Simulation summary

| formula | case | method | remark | result |
|---|---|---|---|---|
| amorphous InGaZnO4 of low density (5.53 g/cm³) | O atom (neighbours In at 2.07 Å (which has 5 O), In at 2.13 Å (6 O), In at 2.18 Å (6 O); 2.93 Å from the defect) at an O vacancy (charge +1; the missing O was bonded to 3 In and 1 Ga; nearest metals Ga at 1.8 Å, In at 2.3 Å, In at 2.5 Å, In at 2.7 Å and Ga at 3.3 Å) | HSE06 on r²SCAN geometries | a learned potential made the glass; this form is never the stable one in HSE06 | s contribution to the local spin moment in the PAW sphere 0.008 electrons; p-orbital spin population in the atom's PAW sphere 0.048 electrons |
| amorphous Ga-Zn oxide (Ga:Zn = 1:1) | Zn atom (neighbours O at 1.91, 1.99 and 2.06 Å; nearest metal Zn at 2.87 Å; 1.91 Å from the defect) at an O vacancy (charge +1; the missing O was bonded to 4 Zn; nearest metals Zn at 1.9 Å, Zn at 1.9 Å, Zn at 2.1 Å, Zn at 2.8 Å and Ga at 3.3 Å) | LAK on r²SCAN geometries | a learned potential made the glass; this form is never the stable one in HSE06 | s contribution to the local spin moment in the PAW sphere 0.041 electrons; p-orbital spin population in the atom's PAW sphere 0.032 electrons; net spin of d character in the atom's projector augmented-wave sphere 0.012 electrons |